Computed values

According to PBEsol, a (11-20)-oriented surface of intermetallic Pt2AgCu4 [R3m, rhombohedral] (d_slab = 6.7 Å) has a N(E) within ~0.2 eV of EF of 0.532 states/eV per atom.

At the r2SCAN+D3(BJ)-ATM level, the (010) surface of TiBi2 [Fddd] (10.1 Å film) shows a N(E) within ~0.2 eV of EF of 0.697 states/eV per atom.

According to r2SCAN+D3(BJ), a (10-10)-oriented surface of Y2PdAs2 (yttrium palladium arsenide) [P6_3mc, hexagonal] (d_slab = 3.7 Å) has a N(E) within ~0.2 eV of EF of 0.252 states/eV per atom.

According to HSE06, a (11-20) slab of Ta2Nb2C3 (tantalum niobium carbide) (slab thickness of about 8 Å, indexed in the ordered cell, Ta atoms nearest the surface replaced with W) has a N(E) within ~0.2 eV of EF of 0.369 states/eV per atom.